DFT results

crystal	system	theory	remark	result
α-cristobalite SiO2(101) with 4.9 single silanols per nm²	reaction B-O-H* + ZrCl4 → B-O-ZrCl3* + HCl (next cycle's ligand exchange; following O-H* + BCl3 → O-BCl2* + HCl and then O-BCl2* + H2O → O-BCl(OH)* + HCl and then O-BCl(OH)* + H2O → O-B(OH)2* + HCl; the grafted B is bonded to one O of the surface), 1.63 nm² cell	r2SCAN+rVV10	-	calculated E_gap (thin slab, incl. surface states, before reaction) 6.63 eV; calculated thin-slab band gap including surface states at the transition state 4.78 eV; calculated thin-slab band gap with surface states for the product surface after any gaseous product has desorbed 4.95 eV
Al2O3(0001) (α phase) with a hydroxylated surface of 5.1 terminal and 5.1 bridging OH per square nanometre	etch step *Al + *OH + HBr(g) → *Al-Br + H2O(g) (HBr turning OH into H2O), simulation box with 1.37 nm² in-plane area	HSE06-D3(BJ)//r2SCAN+rVV10	-	calculated electronic gap of the starting thin slab model, counting surface states 6.73 eV; highest occupied orbital energy of the initial slab on the absolute vacuum scale -8.36 eV; slab conduction band minimum (CBM) including surface states, relative to vacuum, before reaction -1.63 eV
β-Si3N4(10-10) with NH2 at 4.5 × 10¹⁴ cm⁻² and NH at 4.5 × 10¹⁴ cm⁻²	reaction N-H* + WF6 → N-WF5* + HF (first ligand exchange), simulation box cross-sectional area: 1.32 nm2	HSE06-D3(BJ)//r2SCAN+rVV10	other bonds change too	calculated thin-slab band gap including surface states at the transition state 2.85 eV; calculated thin-slab band gap with surface states for the product surface after any gaseous product has desorbed 3.16 eV; highest occupied level of the slab relative to the vacuum level after the reaction and removal of any gaseous product -6.71 eV; lowest unoccupied eigenvalue of the final-state slab (E_vac = 0, any gas-phase product removed) -3.55 eV
otherwise bare AlN(10-10) surface	reaction Al(CH3)2* → AlCH3* + CH3* (decomposition of an adsorbed fragment; the group's CH3 moves to a surface Al atom that is three or more bonds from its site, and its Al atom bonds to a surface N atom that is two bonds from its site) at two bonded surface atoms (Al-H and N-Al(CH3)2), simulation box cross-sectional area: 1.23 nm2	HSE06-D3(BJ)//r2SCAN+rVV10	its k-points omit Γ, so the gap may be too wide	calculated E_gap (thin slab, incl. surface states, before reaction) 4.21 eV; top of the slab's occupied states referenced to vacuum before the step -6.65 eV; lowest unoccupied orbital energy of the unreacted slab on the vacuum scale -2.44 eV; calculated final-state thin-slab band gap (products adsorbed, surface states included) 3.40 eV
otherwise clean Si(001)-(2×1)	reaction SnCl3* → SnCl2* + Cl* (decomposition of an adsorbed fragment; the group's Cl moves to a surface Si atom that is three or more bonds from its site, and its Sn atom bonds to a surface Si atom that is three or more bonds from its site) at neighbouring atoms of two dimers in one row (Si-SnCl3 and Si-Cl), simulation box cross-sectional area: 2.36 nm2	r2SCAN+rVV10	a state with two lone dangling bonds may have a lower, spin-polarized form; its k-points omit Γ, so the gap may be too wide; the surface rearranged as it relaxed	calculated final-state thin-slab band gap (products adsorbed, surface states included) 0.70 eV
otherwise bare AlAs(110) surface	reaction CH3* → CH2* + H* (decomposition of an adsorbed fragment; the group's H moves to a surface Al atom that is two bonds from its site, and its C atom bonds to a surface As atom that is bonded to its site) at two bonded surface atoms (Al-CH3 and As-H), simulation box cross-sectional area: 1.36 nm2	HSE06-D3(BJ)//r2SCAN+rVV10	its k-points omit Γ, so the gap may be too wide	calculated E_gap (thin slab, incl. surface states, before reaction) 2.26 eV; top of the slab's occupied states referenced to vacuum before the step -5.90 eV; lowest unoccupied orbital energy of the unreacted slab on the vacuum scale -3.65 eV; calculated thin-slab band gap including surface states at the transition state 1.19 eV; calculated final-state thin-slab band gap (products adsorbed, surface states included) 2.38 eV
bare Si0.5Ge0.5(100), with buckled dimers (p(2×2))	etch step F2(g) → F (on 1 Ge) + F (on 1 Si) (F2 breaking its F-F bond), 1.22 nm² cell	HSE06-D3(BJ)//r2SCAN+rVV10	its k-points omit Γ, so the gap may be too wide; one random arrangement of the alloy	calculated electronic gap of the starting thin slab model, counting surface states 0.92 eV; highest occupied orbital energy of the initial slab on the absolute vacuum scale -5.42 eV; slab conduction band minimum (CBM) including surface states, relative to vacuum, before reaction -4.51 eV; calculated electronic band gap of the product-adsorbed thin slab, with surface states included 0.95 eV
bare Cu2O(111) slab	etch step *Cu + *OH + HBr(g) → *Cu-Br + H2O(g) (HBr turning OH into H2O; once the site has reacted with 1 HBr), simulation box with 1.24 nm² in-plane area	HSE06-D3(BJ)//r2SCAN+rVV10	the saddle covers only a later part of the step; the surface is metastable, as it has a lower form	calculated band gap of the thin slab at the transition state, including surface states 2.02 eV